GLLB-SC run on ZrSSe (C2/m, monoclinic), isolated sheet, 1-layer-thick film finished: hole conductivity effective mass (directional harmonic mean) = 0.269 m₀
DFT (PBE) run on BaGa2As2 (P21/c), (010) surface, 15.2 Å film finished: ionisation energy = 4.10 eV
revTPSS run on W2MoTe2S2Se2, isolated sheet (remark: doubtful) finished: me* = 0.53 m₀
LDA+SOC run on HfS2 (P63/mmc) finished: calculated band gap = 0.00 eV; vs observed: HfS2 (P-3m1): band gap = 1.96 eV (n-type)